PBEsol run on La₆MoS₁₂ (R3̄, #148) finished: single-crystal elastic constant C13 = 39.35 GPa, single-crystal elastic constant C33 = 78.82 GPa, single-crystal elastic constant C44 = 24.24 GPa, Voigt-Reuss-Hill Poisson ratio ν_VRH = 0.329, polycrystalline longitudinal sound velocity = 4.472 km s⁻¹, polycrystalline shear wave velocity = 2.260 km s⁻¹